Simulation summary

## oxygen vacancy complexed with NH in the vicinity of the SiO2/InGaZnO4 interface (both amorphous, model 2), 1.3 Å into the a-InGaZnO4 from interface 2
HSE06 results
remark: one site in one model; the passivant doesn't stay bonded at the defect; includes a wider rearrangement of the stack; an unsure charge correction; this method missed its lab check
transition level above valence band of amorphous InGaZnO4 (+4/+3): 1.35 eV